PBEsol ΔSCF on r2SCAN+rVV10 geometries predicts that a surface Si atom (bonded to 3 N, and to N of the adsorbate; 0.3 Å below the adsorbate-free surface's top heavy atom) beside reacted SiMe3(NHSiMe3) (split into C5H16NSi2 (on N and Si) and CH3 (on Si)) on pristine β-Si₃N₄(0001) (0.67 nm⁻² coverage) (remark: its lab check passed, but had no case like this; the surface is metastable, as it has a lower form; other products may be lower) has a Si 2p3/2 binding energy (referenced to the vacuum level of the adsorbate-free surface, calibrated to one measured line) of 106.79 eV and a Si 2p3/2 BE shift from the substrate signal of 0.06 eV.

r2SCAN ΔSCF on r2SCAN+rVV10 geometries gives a Si atom (in H8NSi3; bonded to 3 H and N; one of 2 alike) of reacted trisilylamine (split into ClH8NSi3 (with Cl from the slab, with no bond to the surface) and H (on Ge)) on dimerized (100) surface of Si₀.₅Ge₀.₅ with (2×1) periodicity and one chlorine atom adsorbed on each dimer atom (0.82 nm⁻² coverage) (remark: its lab check passed, but had no case like this; one random arrangement of the alloy; other products may be lower) a Si 2p3/2 binding energy (referenced to the vacuum level of the adsorbate-free surface, calibrated to one measured line) of 106.28 eV, a Si 2p3/2 BE shift from the substrate signal of 0.97 eV, an initial-state contribution to the Si 2p3/2 core-level shift relative to the substrate peak of -1.22 eV and a screening component of the substrate-referenced silicon 2p3/2 binding-energy shift of 2.19 eV.

HSE06 ΔSCF on r2SCAN+rVV10 geometries predicts that a surface Si atom (bonded to C and 2 Si, and to O of the adsorbate; 1.8 Å below the adsorbate-free surface's top heavy atom; one of 2 alike) beside reacted RuO4 (split into HORu (with H from the slab, on C) and 3 × O (on Si)) on (111)-oriented silicon with its outermost atoms capped 1:1 by CH₃ (0.87 nm⁻² coverage) (remark: its lab check passed, but had no case like this; other products may be lower) has a Si 2p3/2 binding energy (referenced to the vacuum level of the adsorbate-free surface, calibrated to one measured line) of 103.83 eV and a Si 2p3/2 BE shift from the substrate signal of 0.68 eV.

PBEsol ΔSCF on r2SCAN+rVV10 geometries predicts that a Si atom (bonded to 3 C and Cl) of intact adsorbed SiMe3Cl on fluorinated monoclinic HfO2(001), with 7.6 bridging F per nm² (coverage 0.95 per nm²) (remark: its lab check passed, but had no case like this; one of several forms of this termination; the surface is metastable, as it has a lower form; at best metastable, as a reacted form is lower) has a Si 2p3/2 binding energy (referenced to the vacuum level of the adsorbate-free surface, calibrated to one measured line) of 107.07 eV.

HSE06 ΔSCF on r2SCAN+rVV10 geometries predicts that a Si atom (in C5H14OSbSeSi; bonded to 3 C and Se) of the adsorbed product of the step O-Sb(OEt)2* + Se(SiMe3)2 → O-Sb(OEt)(Se(SiMe3))* + SiMe3(OEt) (earlier: Sb(OEt)3 binds at O-H and loses OEt as EtOH) on α-cristobalite SiO2(101) with 4.9 single silanols per nm² (coverage 0.61 per nm²) (remark: its lab check passed, but had no case like this; the product may have lower forms; less sure, as electrons probably drifted into a level that the hole pulls down) has a Si 2p3/2 binding energy (referenced to the vacuum level of the adsorbate-free surface, calibrated to one measured line) of 106.09 eV and a Si 2p3/2 BE shift from the substrate signal of -2.60 eV.